Task: estimate the DFT (r2SCAN) result for ScVSi in P4/nmm, #129.
Answer: E_form -0.69 eV atom⁻¹

Task: estimate the DFT (r2SCAN) result for YCo2Si4 in R-3m, #166.
Answer: E_form -0.62 eV atom⁻¹

Q: What does DFT (r2SCAN) give for Au4Ge5P3 in P1, #1?
A: The E_form is -0.09 eV atom⁻¹.

Q: What does DFT (r2SCAN) give for NiFe4Te4 in I4/m, #87?
A: The E_form is -0.10 eV atom⁻¹.